First-principles data

Task: estimate the r2SCAN result for hexagonal tungsten carbide.
Answer: EFG V_zz (W) -13.6 ×10²¹ V/m², asymmetry parameter of the electric field gradient at W 0.00, EFG V_zz (C) 0.04 ×10²¹ V/m² and asymmetry parameter of the electric field gradient at C 0.00

Task: estimate the r²SCAN+U result for FeAmTeO6 (P-31c).
Answer: conduction-band effective mass 12.00 m0

Q: What does r2SCAN give for In3Sn2 (Immm, no. 71)?
A: The maximum ρλ over the transport axes is 8.53 ×10⁻¹⁶ Ω m².

Task: estimate the r2SCAN result for CaPdAl2 (Cmcm, no. 63).
Answer: formation energy per atom -0.70 eV atom⁻¹

Task: estimate the r²SCAN+U result for MnP4O12 (P21, no. 4).
Answer: energy separation between the spin-up and spin-down valence band maxima 0.07 eV and energy separation between the spin-up and spin-down conduction band minima 0.94 eV

Task: estimate the r²SCAN+rVV10 result for germanium dibromide (Cmce, no. 64).
Answer: EFG V_zz (Ge) 0.63 ×10²¹ V/m², asymmetry parameter of the electric field gradient at Ge 0.08, abs(C_Q) for Ge 3.01 MHz, highest Ge NQR frequency 0.501 MHz, EFG V_zz (Br) 0.64 ×10²¹ V/m² and asymmetry parameter of the electric field gradient at Br 0.88

Task: estimate the r2SCAN result for Ba6AgAu2N (R3).
Answer: formation energy per atom -0.47 eV atom⁻¹

Task: estimate the r2SCAN result for CrAmS3 (Pnma, no. 62).
Answer: D(E_F) with spin-orbit interaction 0.87 per eV per atom

Task: estimate the r2SCAN result for NbS (Cm).
Answer: ħω_p 1.19 eV, rms Fermi velocity ⟨v_F²⟩^(1/2) 2.39 ×10⁵ m/s, ρ·λ 91.1 ×10⁻¹⁶ Ω m², lowest Drude plasma frequency 0.94 eV, max. plasma freq. 1.46 eV and resistivity × MFP along the best axis 64.0 ×10⁻¹⁶ Ω m²

Task: estimate the r2SCAN result for Sr3Al (Cmcm, no. 63).
Answer: shortest Sr–Al bond length 3.38 Å

Task: estimate the r2SCAN result for Fe2HfGe (Fm-3m).
Answer: shortest Fe–Ge bond length 2.57 Å and shortest Fe–Hf bond length 2.57 Å

Q: What does r2SCAN give for La3Fe2N6 (I4/mmm, no. 139)?
A: The magnetic moment per atom is 0.00 Bohr magnetons per atom.